Compound; Space group; System; Functional; Theoretical band gap [eV]
Nb2Pd; Fmmm; -1% isotropic strain within the (100) plane; HSE12s; 0.00
Sr2BiSbO6; R-3; under 4 GPa; DFT (PBEsol); 2.34
YSc2In3Te4S2; C2; -; MN12-SX; 1.35
LaNiBi; P63/mmc; cell parameters taken from LaNiSb; DFT (PBEsol); 0.00